Calculations on Hf6In2N (space group Fm-3m) with r2SCAN yield a formation energy per atom of -0.56 eV/atom. Calculations on Ta2NbWC4 (space group No. 99) with PBEsol yield a formation energy per atom of -0.46 eV/atom. Calculations on TlAt (space group No. 225) with PBEsol yield a formation energy per atom of -0.61 eV/atom. With r2SCAN, we obtain for YMo3WCu3O12 (space group No. 148) a formation energy per atom of -1.84 eV/atom. With SevenNet-0 (machine-learned potential), we obtain for BaAuGe2 (space group No. 63) a formation energy per atom of -0.56 eV/atom. Calculations on Pd2AgAuZn (space group Cmcm) with PBEsol yield a formation energy per atom of -0.31 eV/atom. Calculations on SrAu2Sn2 (space group No. 11) with HSE06 (remark: doubtful: it includes the strain energy of another functional's geometry) yield a formation energy per atom of -0.55 eV/atom. With LDA, we obtain for Ni2AuSn2Sb2 (space group No. 166) a formation energy per atom of -0.11 eV/atom. With r2SCAN, we obtain for Pb2GeSe4 (space group No. 40) a formation energy per atom of -0.51 eV/atom. Calculations on Na2ScSbSeS3 (space group Pm) with PET-OMat-S+D3(BJ) (machine-learned potential) yield a formation energy per atom of -1.29 eV/atom. With r2SCAN, we obtain for La3YBi4 (space group No. 65) a formation energy per atom of -1.27 eV/atom. Calculations on MgTl2SiTe4 (space group No. 121) with LDA (remark: doubtful: it includes the strain energy of another functional's geometry) yield a formation energy per atom of -0.33 eV/atom. With r2SCAN, we obtain for Ag8Cu (space group No. 162) a formation energy per atom of 0.04 eV/atom. Calculations on Ti2WCu4Al (space group No. 11) with HSE06 (remark: doubtful: it includes the strain energy of another functional's geometry) yield a formation energy per atom of 0.01 eV/atom. Calculations on ZrCuGa (space group No. 187) with SCAN+rVV10 (remark: doubtful: it includes the strain energy of another functional's geometry) yield a formation energy per atom of -0.59 eV/atom. With PBEsol, we obtain for Au4Ag3Sn2 (space group No. 12) a formation energy per atom of -0.09 eV/atom. With r2SCAN+SOC, we obtain for V3Mo2Rh (space group No. 123) (remark: doubtful: it includes the strain energy of another functional's geometry) a formation energy per atom of -0.22 eV/atom. With r2SCAN, we obtain for MgHgO2 (space group C2/c) a formation energy per atom of -1.64 eV/atom. With PET-OMAD-S (machine-learned potential), we obtain for Cu2HgSiTe2S2 (space group No. 42) a formation energy per atom of -0.21 eV/atom. Calculations on HfZn8 (space group No. 139) with HSE06 (remark: doubtful: it includes the strain energy of another functional's geometry) yield a formation energy per atom of -0.05 eV/atom. With MACE-MPA-0 (machine-learned potential), we obtain for Ca3Ni7Ge2 (space group R-3m) a formation energy per atom of -0.33 eV/atom. Calculations on a sheet of W4SnS10 (space group No. 8) (1 monolayer) with rVV10 yield a formation energy per atom of -0.60 eV/atom. Calculations on ordered Hf0.2Zr0.8C (space group No. 139) with r2SCAN yield a formation energy per atom of -1.08 eV/atom. Calculations on Ni3Ag3Sn2 (space group R-3m) with r2SCAN yield a formation energy per atom of 0.05 eV/atom.